DFT results

## low-density non-crystalline InGaZnO₄ (mass density 4.75 g/cm³), O atom (bonded to 1 In, 2 Ga and 1 Zn; 2.92 Å from the defect) at an O vacancy holding one H (charge +1; as H on metal; the missing O was bonded to 2 In and 1 Zn; nearest metals In at 2.1 Å, Zn at 2.5 Å, In at 2.6 Å, Zn at 2.9 Å and Zn at 3.7 Å)
LAK on r2SCAN geometries results
remark: such values missed their lab check; a learned potential made the glass
oxygen-17 quadrupolar coupling C_Q: 4.20 MHz